DFT results

We ran GLLB-SC on rock-salt LiCl (space group Fm-3m) and found that its hole conductivity effective mass (directional harmonic mean) is 1.236 m₀.

When 2H-tin disulfide (space group P-3m1, No. 164) (under biaxial strain of +2% in the (0001) plane, other dimensions fixed) is calculated with DFT-LDA, the hole conductivity effective mass (directional harmonic mean) is 0.378 m₀.

When AlBP2 (space group P3m1, No. 156) is calculated with DFT-LDA, the hole conductivity effective mass (directional harmonic mean) is 0.407 m₀.

In the lab, unstrained InP (F-43m) shows a hole mass of 0.4 m_e (298 K). When indium phosphide (+1.5% equibiaxial strain in (001)) is calculated with GGA-PBEsol, the hole conductivity effective mass (directional harmonic mean) is 0.087 m₀, the E_strained − E_unstrained is 3.026 meV atom⁻¹ and the average in-plane stress (tensile positive) is 1.269 GPa.

We ran DFT-LDA on lanthanum scandate (space group P-6m2, No. 187) and found that its hole conductivity effective mass (directional harmonic mean) is 1.458 m₀, its modulus of rigidity (Hill average) is 40.13 GPa, its polycrystalline Young's modulus (Hill) is 108.7 GPa, its second-order elastic constant C11 is 164.1 GPa and its second-order elastic constant C12 is 111.4 GPa.

We ran AM05 on GaIn2N3 (space group Immm, No. 71) (remark: doubtful: the gap is so narrow that the bands may be inverted) and found that its hole conductivity effective mass (directional harmonic mean) is 0.635 m₀.

When AlB2N3 (space group I-4m2) (+0.5% biaxial strain in the (100) plane) is calculated with GGA-PBEsol (remark: doubtful), the hole conductivity effective mass (directional harmonic mean) is 0.787 m₀.

When cubic ceria (+0.75% equibiaxial strain in (001)) is calculated with mBJ (remark: doubtful), the hole conductivity effective mass (directional harmonic mean) is 1.649 m₀.

When ordered In0.25Ga0.75P (space group I-42m, No. 121) (in the InGa3As4 lattice) is calculated with GGA-PBEsol, the hole conductivity effective mass (directional harmonic mean) is 0.106 m₀.

When ordered Mg0.5Zn0.5O (space group P-4m2, No. 115) (under biaxial strain of +1.6% in the (100) plane, other dimensions fixed) is calculated with r²SCAN, the hole conductivity effective mass (directional harmonic mean) is 0.904 m₀, the E_strained − E_unstrained is 5.545 meV atom⁻¹ and the average in-plane stress (tensile positive) is 4.778 GPa.

We ran r²SCAN on lithium cyanamide (space group I4/mmm, No. 139) (-3% equibiaxial strain in (001)) and found that its hole conductivity effective mass (directional harmonic mean) is 1.094 m₀, its E_strained − E_unstrained is 5.898 meV atom⁻¹ and its average in-plane stress (tensile positive) is -2.141 GPa.

We ran vdW-DF-cx on ordered Ga0.5Al0.5N (space group R3m, No. 160) and found that its hole conductivity effective mass (directional harmonic mean) is 0.507 m₀.

We ran DFT-LDA on AgScSe2 (space group P-3m1, No. 164) (under biaxial strain of +1.5% in the (0001) plane, other dimensions fixed) and found that its hole conductivity effective mass (directional harmonic mean) is 0.239 m₀.

When unstrained CdSe (P63mc) is measured, the hole mass is 0.6 m_e. When zincblende cadmium selenide (+0.8% equibiaxial strain in (111)) is calculated with DFT-LDA, the hole conductivity effective mass (directional harmonic mean) is 0.146 m₀, the E_strained − E_unstrained is 0.993 meV atom⁻¹ and the average in-plane stress (tensile positive) is 0.703 GPa.

When K2PdBr4 (space group P4/mmm) (+1% uniaxial strain along [001]) is calculated with GGA-PBEsol (remark: doubtful), the hole conductivity effective mass (directional harmonic mean) is 3.392 m₀.

We ran GGA-PBEsol on K4BrF3 (space group Pm-3m, No. 221) and found that its hole conductivity effective mass (directional harmonic mean) is 1.774 m₀, its modulus of rigidity (Hill average) is 12.77 GPa, its polycrystalline Young's modulus (Hill) is 32.33 GPa, its maximum phonon frequency at Γ (simulation cell) is 258.3 1/cm, its VRH Poisson's ratio is 0.266 and its v_L (polycrystal) is 4.013 km/s.

We ran mBJ on ordered Mg0.5Zn0.5Se (space group P3m1, No. 156) and found that its hole conductivity effective mass (directional harmonic mean) is 0.544 m₀.

Measurements on ZnO (wurtzite, P63mc) at ambient pressure find a hole mass of 0.6 m_e (298 K). When B1 zinc oxide (pressure: 3 GPa) is calculated with WC, the hole conductivity effective mass (directional harmonic mean) is 0.755 m₀.

When rocksalt cesium fluoride is calculated with TASK, the hole conductivity effective mass (directional harmonic mean) is 2.741 m₀.

We ran GGA-PBE on rocksalt barium sulfide (space group Fm-3m, No. 225) (-2% equibiaxial strain in (001)) and found that its hole conductivity effective mass (directional harmonic mean) is 0.556 m₀, its E_strained − E_unstrained is 9.276 meV atom⁻¹ and its average in-plane stress (tensile positive) is -2.304 GPa.

When aluminum nitride (-0.75% equibiaxial strain in (0001)) is calculated with AM05, the hole conductivity effective mass (directional harmonic mean) is 0.645 m₀, the E_strained − E_unstrained is 1.661 meV atom⁻¹ and the average in-plane stress (tensile positive) is -3.456 GPa.

When aluminum arsenide (under uniaxial strain of -2.4% in the [110] direction) is calculated with AM05, the hole conductivity effective mass (directional harmonic mean) is 0.237 m₀, the E_strained − E_unstrained is 4.570 meV atom⁻¹ and the uniaxial stress (+ tensile, − compressive) is -2.666 GPa.

When alpha-beryllium sulfate (+2.4% equibiaxial strain in (001)) is calculated with DFT-LDA (remark: doubtful), the hole conductivity effective mass (directional harmonic mean) is 4.216 m₀.

When B2AsSb (space group R3m, No. 160) is calculated with DFT-LDA, the hole conductivity effective mass (directional harmonic mean) is 0.235 m₀.

We ran DFT-LDA on ScGaAlN3 (space group I4mm) and found that its hole conductivity effective mass (directional harmonic mean) is 0.314 m₀.

We ran GGA-PBE on rutile tin dioxide (pressure: 3 GPa) and found that its hole conductivity effective mass (directional harmonic mean) is 1.417 m₀.

When CuScS2 (space group P3m1, No. 156) (under uniaxial strain of +0.8% in the [0001] direction) is calculated with GGA-PBEsol, the hole conductivity effective mass (directional harmonic mean) is 0.403 m₀, the E_strained − E_unstrained is 0.403 meV atom⁻¹ and the uniaxial stress (+ tensile, − compressive) is 1.051 GPa.

When rock-salt MgS (space group Fm-3m) (+1% biaxial strain in the (001) plane) is calculated with MS2, the hole conductivity effective mass (directional harmonic mean) is 0.533 m₀, the E_strained − E_unstrained is 1.620 meV atom⁻¹ and the average in-plane stress (tensile positive) is 1.645 GPa.

We ran GGA-PBEsol on MgAl2Se4 (space group Fd-3m) and found that its hole conductivity effective mass (directional harmonic mean) is 0.618 m₀, its modulus of rigidity (Hill average) is 27.50 GPa, its polycrystalline Young's modulus (Hill) is 72.68 GPa, its second-order elastic constant C11 is 85.97 GPa and its second-order elastic constant C12 is 58.65 GPa.

We ran PBEsol+D3(BJ) on brucite-type CdH2O2 (remark: doubtful) and found that its hole conductivity effective mass (directional harmonic mean) is 1.115 m₀.

We ran PBEsol+D3 on lanthanum oxychloride (space group P4/nmm, No. 129) (remark: doubtful) and found that its hole conductivity effective mass (directional harmonic mean) is 1.496 m₀.

When unstrained ZnTe (zincblende, F-43m) is measured, the hole mass is 0.68 m_e (300 K). When zinc telluride (-1.2% equibiaxial strain in (001)) is calculated with DFT-LDA, the hole conductivity effective mass (directional harmonic mean) is 0.170 m₀.